Calculated properties

compound, symmetry, case, functional, remark, result
an isolated pair of neutral N and Re atoms, -, "lowest electronic state found, head-on collision, by centre-of-mass energy", scalar-relativistic r²SCAN, "not checked against measurements; lacks spin-orbit coupling, which matters here", distance of closest approach (at 1 eV) 1.302 Å; distance of closest approach (at 3 eV) 1.267 Å; distance of closest approach (at 10 eV) 1.181 Å; distance of closest approach (at 30 eV) 1.044 Å; distance of closest approach (at 100 eV) 0.850 Å
gas-phase reaction Se(NEtMe)2 + H2O → Se(NEtMe)(OH) + HNEtMe, -, -, transition-state theory on ωB97M-V//PBE0-D3(BJ), not checked against measurements; the barrier from the reactants' complex may be much higher, log10 of the rate per molecule in s⁻¹ under 100 Pa of the co-reactant (200 °C) -11.9; log10 of the rate per molecule in s⁻¹ under 100 Pa of the co-reactant (300 °C) -9.5; log10 of the rate per molecule in s⁻¹ under 100 Pa of the co-reactant (400 °C) -7.7
In2O3 in the amorphous phase, -, "O atom (neighbours In at 2.06 Å (which has 5 O), In at 2.07 Å (6 O), In at 2.12 Å (6 O)), defect-free, melt-quenched sample 4, broadened by 1 eV, energy scale aligned to the experimental peak of ZnO", LAK with a full core hole on r²SCAN geometries, such values missed their lab check; a learned potential made the glass, onset of the O K-edge absorption (where the cross-section reaches 0.25 Mb) 531.33 eV; centroid of the O K-edge absorption (over 528 to 548 eV) 538.11 eV; peak energy of the O K-edge absorption (1st of 2 peaks) 533.5 eV; peak energy of the O K-edge absorption (2nd of 2 peaks) 538.1 eV
Y interstitial in a-Si4O5N2, -, "charge state +3, EF at midgap, averaged over the lowest-energy site of each cell", r²SCAN+rVV10 on r²SCAN geometries, not checked against measurements; a learned potential made the glass, solution energy (against bulk Y) 0.54 eV; solution energy (against a free Y atom) -3.79 eV
rhombohedral Sb2Te3, R-3m, "Mg on Sb's site, with the pure elements as reservoirs", HSE06, an unsure finite-size correction; not checked against measurements, formation energy with Fermi level in mid gap -1.93 eV; most stable charge with Fermi level in mid gap -1 e; formation energy with Fermi level at valence band top (charge -1) -1.71 eV
Ga2O3 in the amorphous phase, -, "O atom (bonded to 3 Ga; 3.86 Å from the defect) at an O vacancy (charge +2; the missing O was bonded to 3 Ga; nearest metals Ga at 2.1 Å, Ga at 2.1 Å, Ga at 2.3 Å, Ga at 2.7 Å and Ga at 3.1 Å)", HSE06 on r²SCAN geometries, such values missed their lab check; a learned potential made the glass, quadrupole coupling C_Q of ¹⁷O 7.14 MHz
amorphous In-Ga-Zn oxide (In:Ga:Zn = 1:3:6), -, "O atom (neighbours Ga at 1.84 Å (which has 4 O), Zn at 1.88 Å (3 O), Zn at 1.97 Å (5 O); 2.45 Å from the defect) at interstitial H (charge 0; as H on metal; nearest metals Zn at 1.7 Å, Zn at 1.7 Å, Ga at 2.8 Å, Zn at 2.8 Å and Zn at 3.1 Å)", HSE06 on r²SCAN geometries, a learned potential made the glass; the structure isn't a minimum in HSE06; this form is never the stable one in HSE06, isotropic ¹⁷O hyperfine coupling -21.2 MHz; principal ¹⁷O hyperfine value (smallest in size) 1.0 MHz; principal ¹⁷O hyperfine value (middle in size) 1.4 MHz; principal ¹⁷O hyperfine value (largest in size) -66.0 MHz
alpha-PbO2-type polymorph of TiO2 with 1 lutetium and 1 tantalum co-substituted for titanium in every 8 formula units, -, "stress-free, lowest-energy arrangement identified", r²SCAN+rVV10, this method missed its lab check; functionals give different forms of the α-PbO2-type cell; these methods wrongly put other TiO2 phases below rutile; the α-PbO2-type cell's phonons weren't tested, energy relative to the rutile phase -58.9 meV per formula unit
elementary step Mo(CO)3* + * → Mo(CO)2* + CO* on Mo(321), -, -, harmonic transition-state theory on RPBE//rev-vdW-DF2, -, "log10 of the forward rate constant in s⁻¹ (200 °C) 9.3; log10 of the forward rate constant in s⁻¹ (300 °C) 10.0; log10 of the forward rate constant in s⁻¹ (400 °C) 10.5; log10 of the backward rate constant in s⁻¹ (300 °C, per site at unit coverages) 6.9"
wurtzite Al0.67Sc0.33N doped with 2.08% La on the cation sites, -, "fully relaxed, single Al31Sc16LaN48 SQS", LDA, not checked against measurements, lattice constant a 3.262 Å; lattice constant c 4.939 Å
Cu, Fm-3m, "adsorbed atomic F on the (111) surface, unreconstructed, with the A step (close-packed, with a square microfacet), on the vicinal (557) surface with terraces 12.4 Å wide, one F per 7.6 Å of step, with F at the step, bonded to 2 Cu of the step's edge", RPBE on rescaled PBEsol geometries, not checked against measurements, energy relative to its best terrace site -0.40 eV
Wulff-shaped particle of α-PbO2-type (Pbcn) TiO2, -, "bare, from bulk and surface energies alone", PBEsol on r²SCAN+rVV10 geometries, "the same calculation in r2SCAN+rVV10 missed its lab check; probably wrong, as the bulk phases come out in the wrong order", equivalent sphere diameter above which it is more stable than the rutile (P42/mnm) phase (at that phase's density) 24 nm